First-principles data

Formula; Symmetry; System; Method; Remark; ΔEf [eV]
NiCoSi4; R-3m, No. 166; neutral nickel on the cobalt site, 24-atom simulation cell, with respect to the elemental phases; PBE; -; 0.5
ordered In0.8Ga0.2As; Cm, No. 8; neutral indium vacancy (site 2 of 4), 30-atom simulation cell, with respect to the elemental phases; PBEsol; -; 3.1
ordered Ga0.5Al0.5As0.5Sb0.5; P3m1, No. 156; neutral arsenic on the antimony site, -2% biaxial strain in the (0001) plane of the ordered structure, 36-atom supercell, referenced to the pure elements; MACE-MPA-0 (machine-learned potential); -; -0.7
lanthanum oxyselenide; P-3m1, No. 164; neutral lanthanum vacancy, 30-atom simulation cell, with respect to the elemental phases; LDA; doubtful: it includes the strain energy of another functional's geometry; 11.4
GeSi2; I-4m2, No. 119; neutral native silicon interstitial, 30-atom host supercell, Si-rich regime; rev-vdW-DF2; doubtful: it includes the strain energy of another functional's geometry; 3.8
ordered In0.25Ga0.25Al0.5N; P-42m, No. 111; neutral native nitrogen interstitial, 32-atom simulation cell, with respect to the elemental phases; PBE; doubtful: it includes the strain energy of another functional's geometry; 4.3
NbWMoSi6; Fmm2, No. 42; neutral silicon vacancy (next to 3 Mo, 1 Nb, 5 Si and 1 W), 27-atom simulation cell, with respect to the elemental phases; PBEsol; -; 3.3
ScSbSeTe2; R3m, No. 160; neutral tellurium vacancy (next to 3 Sc), -1% biaxial strain in the (0001) plane of the ordered structure, 35-atom supercell, referenced to the pure elements; PBE; doubtful: it includes the strain energy of another functional's geometry; 2.5
PtAu; R-3m, No. 166; neutral gold vacancy, 32-atom host supercell, Au-rich regime; r²SCAN; -; 0.6
TiTaSi4; Amm2, No. 38; neutral silicon vacancy (site 2 of 4), 30-atom simulation cell, with respect to the elemental phases; r²SCAN; -; -0.7
CrNb3S6; P6_322, No. 182; neutral sulfur vacancy, 40-atom simulation cell, with respect to the elemental phases; SevenNet-l3i5 (machine-learned potential); -; 2.8
ordered ZnS0.5Se0.5; P-4m2, No. 115; neutral sulfur vacancy, 32-atom simulation cell, with respect to the elemental phases; MACE-MPA-0+D3(BJ) (machine-learned potential); -; 4.0
ordered W0.5Mo0.5N; Pmc2_1, No. 26; neutral nitrogen vacancy (next to 4 Mo and 2 W), 32-atom simulation cell, with respect to the elemental phases; SevenNet-0 (machine-learned potential); -; 1.5
BiSbTe3; Cm, No. 8; neutral bismuth vacancy (site 2 of 3), 40-atom simulation cell, with respect to the elemental phases; r²SCAN+D4; doubtful: it includes the strain energy of another functional's geometry; 1.9
ordered In0.5GaAl0.5O3; Cm, No. 8; neutral oxygen vacancy (next to 1 Ga and 2 In), 30-atom simulation cell, with respect to the elemental phases; SevenNet-l3i5 (machine-learned potential); -; 1.8
Ga3AlAs4; Cm; neutral Ga vacancy (site 1 of 3), 32-atom cell, from the pure elements; PBE; doubtful; 3.2
ε-zirconium dihydride; -; neutral zirconium vacancy, 24-atom host supercell, H-rich regime; PET-OMAD-S (machine-learned potential); doubtful: the cell, or its vacuum, may be too small for this result; 0.8
silver indium telluride; R-3m, No. 166; neutral tellurium on the silver site, 28-atom simulation cell, with respect to the elemental phases; PET-OMat-S (machine-learned potential); -; 0.3
ordered Sn0.5Ge0.25Si0.25; R3m, No. 160; neutral germanium on the tin site (next to 1 Ge and 3 Sn), 28-atom simulation cell, with respect to the elemental phases; PET-OMat-S (machine-learned potential); -; -0.2
B8 aluminum arsenide; -; neutral native aluminum interstitial, 72-atom host supercell, As-rich regime; revPBE+D3(BJ); doubtful: it includes the strain energy of another functional's geometry; 1.1
ordered Hf0.5Ti0.5N; P2/m, No. 10; neutral nitrogen vacancy (site 2 of 4), 24-atom simulation cell, with respect to the elemental phases; rev-vdW-DF2; doubtful: it includes the strain energy of another functional's geometry; 3.5
rock-salt rubidium chloride; Fm-3m, No. 225; neutral native rubidium interstitial, 32-atom host supercell, Rb-rich regime; PBEsol; doubtful; 2.4
HfMoN2; P-6m2, No. 187; neutral hafnium vacancy, 32-atom simulation cell, with respect to the elemental phases; r²SCAN; -; 3.2
GST124; R3m, No. 160; neutral native tellurium interstitial, 28-atom simulation cell, with respect to the elemental phases; PBEsol; doubtful: it includes the strain energy of another functional's geometry; 1.6